{"formula": "La2Cr2CSi2", "sg": "I4/mmm", "case": "(100) surface, 7.9 Å film", "xc": "GGA-PBEsol", "magnetic moment [μB/atom]": 0.34}
{"formula": "PtAg₃", "sg": "R3̄m, No. 166", "case": "(112̄0) slab, 5.6-Å-thick slab", "xc": "r²SCAN", "density of states within about 0.2 eV of the Fermi level [states/eV per atom]": 0.394}
{"formula": "ordered SrPt₄Sb₂.₅P₃.₅", "sg": "P1, No. 1", "xc": "GGA-PBEsol", "formation energy [eV/atom]": -0.69}
{"formula": "HfSeTe", "sg": "P1, No. 1", "case": "neutral selenium vacancy (V_Se) (site 1 of 5), 30-atom simulation cell, with respect to the elemental phases", "xc": "rVV10", "remark": "doubtful: it relaxed to a cell whose proportions differ from the given one's by over 8%", "formation energy [eV]": 3.63}